Calculated properties

We ran r2SCAN on Zn substituting for Ag (site 3 of 4) in Ag2TeS (space group P1) (1 in 16) (remark: doubtful: it includes the strain energy of another functional's geometry) and found that its substitution energy is -0.18 eV.
We ran PBEsol+D3 on a silicon-on-aluminum substitution (site 2 of 7) in Al7P3As4 (space group R3m, no. 160) (1-in-21 replacement) (remark: doubtful: it includes the strain energy of another functional's geometry) and found that its substitution energy is 1.68 eV.
We ran HSE06 on an aluminum-on-silicon substitution (site 4 of 5) in ordered Sn0.1Si0.9 (space group Cm, no. 8) (1-in-45 replacement) (remark: doubtful) and found that its substitution energy is 0.76 eV.
We ran PBEsol on a cobalt-on-copper substitution (site 3 of 6) in AgCu2 (space group Cm, no. 8) (1-in-24 replacement) and found that its substitution energy is 0.85 eV.
When a niobium-on-vanadium substitution in TaVPt6 (space group P4/mmm, no. 123) (1-in-4 replacement) is calculated with MACE-MPA-0 (machine-learned potential), the substitution energy is -0.20 eV.
We ran vdW-DF3-opt1 on an arsenic-on-phosphorus substitution in NaHgPO4 (space group Cmcm, no. 63) (1-in-4 replacement) and found that its substitution energy is 4.30 eV.
We ran PET-OMat-S (machine-learned potential) on a niobium-on-hafnium substitution in Hf2Ni9As (space group P4/mmm, no. 123) (1-in-8 replacement) and found that its substitution energy is 1.23 eV.
We ran TM on Br substituting for S in Ti3AgS6 (space group P-31c) (1 in 24) (remark: doubtful: it includes the strain energy of another functional's geometry) and found that its substitution energy is 0.06 eV.
When a germanium-on-gallium substitution (site 3 of 3) in Ba2Pt3PdGa4 (space group C222, no. 21) (1-in-12 replacement) is calculated with r2SCAN, the substitution energy is 0.13 eV.
We ran r2SCAN on a lithium-on-zinc substitution (4-fold site) in Ba2MgZn3Si4 (space group P-4m2, no. 115) (1-in-12 replacement) and found that its substitution energy is 0.19 eV.
We ran HSE06 on a europium-on-lanthanum substitution (site 1 of 2) in cubic lanthana (space group Ia-3, no. 206) (1-in-16 replacement) (remark: doubtful: it includes the strain energy of another functional's geometry) and found that its substitution energy is 1.34 eV.
We ran PBEsol on Ir substituting for Pt in CoPtNi2 (space group P4mm) (1 in 8) and found that its substitution energy is 0.38 eV.